Simulation summary

Formula & Symmetry & System & Method & Remark & Result \\
\hline
ScAgZnAl & F-43m & Sn substituting for Al, 1 in 8 & rev-vdW-DF2 & - & N(E) within ~0.4 eV of E$_{F}$ 0.351 states/eV per atom \\
TaRhGe & Pnma & (010) surface, 7.7 Å film & GGA-PBEsol & - & N(E) within ~0.2 eV of E$_{F}$ 0.831 states/eV per atom \\
Mo$_{5}$Ag$_{2}$ & I4/mmm, No. 139 & - & WC & doubtful: it includes the strain energy of another functional's geometry & ΔE$_{f}$ 0.27 eV per atom \\
Ba$_{2}$Pt$_{3}$ZnSi$_{4}$ & P-4m2, No. 115 & neutral B interstitial (B$_{i}$), 30-atom cell, from the pure elements & GGA-PBEsol & - & E$_{form}$ 1.18 eV \\
PtAuAg$_{2}$ & R-3m, No. 166 & - & EAM (force field) & - & incompressibility 156 GPa \\
Ca$_{2}$LaAl$_{9}$ & R-3m, No. 166 & Mg on the Ca site (Mg$_{Ca}$), 1 in 8 & GGA-PBEsol & - & N(E) within ~0.4 eV of E$_{F}$ 0.444 states/eV per atom \\
Sr3MnN3 & P63/m & - & r²SCAN & - & net magnetic moment μ 0.29 μB per atom \\
CsO3 & P21/c & (010) surface, 9.0 Å film & HSE & doubtful: the cell's symmetry or starting geometry may have kept it from a lower structure & work function Φ 4.20 eV \\
Pb$_{4}$CdS$_{5}$(110) slab & I4, No. 79 & 19.4 Å film & HSE & - & mean nearest-neighbor separation 2.684 angstrom; slab thickness between the outermost nuclei 17.91 angstrom; min. internuclear distance 2.503 angstrom \\
ScSnGe₂ & Cmcm, orthorhombic & - & PET-MAD-S 1.6 (machine-learned potential) & - & largest normal-mode wavenumber at the simulation cell's Brillouin-zone center 240.7 cm^-1 \\
LaY$_{3}$O$_{6}$ & R3, No. 146 & neutral Li interstitial (Li$_{i}$), 30-atom cell & GGA-PBEsol & - & total magnetic moment per cell 1 μB; largest single-site spin moment (m$_{max}$) 0.082 μB \\
Ru$_{2}$IrCo(11-20) slab & P-6m2, No. 187 & 5.3 Å film & r²SCAN & - & surface energy γ 3.00 J/m2 \\
V$_{5}$MoFe$_{4}$(110) slab & P4/mmm, No. 123 & 6.2 Å film & vdW-DF2 & doubtful & work function Φ 4.93 eV \\
Pd$_{8}$As$_{2}$P & C2/m, No. 12 & - & HSE & - & N(E) within ~0.4 eV of E$_{F}$ 0.249 states/eV per atom \\
ZrMnGe(001) slab & I4/mmm, No. 139 & 13.5 Å film & GGA-PBEsol & - & N(E) within ~0.2 eV of E$_{F}$ 0.832 states/eV per atom; spin polarization near the Fermi level 1.31 %; largest single-site spin moment (m$_{max}$) 1.436 μB \\
GeBiSbTe₄ & Cm, monoclinic & - & DFT-LDA & - & direction-averaged hole mass m$_{h}$ (harmonic mean) 0.241 m₀ \\